r2SCAN predicts that CHfNTi (No. 187) has a formation energy of -1.29 eV/atom.
HSE06+D3(BJ) predicts that ClFILa (No. 160) has a formation energy of -3.09 eV/atom.
PBEsol gives SiV5 (No. 65) a formation energy of -0.28 eV/atom.
r2SCAN+D3(BJ) predicts that Al2GaGe3P3S3 (No. 157) has a formation energy of -0.52 eV/atom.
SCAN+rVV10 gives ClSbSe (No. 186) a formation energy of -0.58 eV/atom.
PBEsol gives Li2CaSi (F-43m) a formation energy of -0.28 eV/atom.
r2SCAN+rVV10 gives O8ScTa2Y (No. 3) a formation energy of -3.56 eV/atom.
HSE06 predicts that HLiPt (No. 123) has a formation energy of -0.50 eV/atom.